First-principles data

Within transition-state theory on rev-vdW-DF2//r2SCAN+rVV10, the reaction [C4H9S]* + Si2Cl6 → Cl* + [C4H9S]Si(SiCl3)Cl2 at a full inhibitor layer of butanethiol (bound by BuSH → C4H9S* + ½ H2; 5.6 per nm²), less one molecule per cell, on clean TiN(100) surface (1.78 nm² supercell, gas pressure 10 Pa) (remark: not checked against measurements; other bonds change too; the reference layer relaxed to a lower form; with estimated vibrations) is found to have a log10 of net reaction events per site per second at 250 °C, disregarding competing reactions of -19.3, a log10 of net reaction events per site per second at 400 °C, disregarding competing reactions of -15.3 and a log10 of net reaction events per site per second at 550 °C, disregarding competing reactions of -12.7.